- Mg6GeO8 in Fm-3m: DFT (PBEsol) ΔHf -2.60 eV/atom
- Na3Li3Zn2NiO6 in P31m: r2SCAN meta-GGA ΔHf -1.63 eV/atom